Calculated properties

Q: What does LAK give for ordered MgSn0.5Si0.5N2 (space group I-42m, tetragonal) (-0.5% [001] uniaxial strain)?
A: The V/N is 12.2 A^3/atom.

Q: What does HISS give for FeLaC2 (space group Cc, monoclinic) (in the CeFeC2 lattice)?
A: The magnetic moment per atom is 0.36 μB/atom.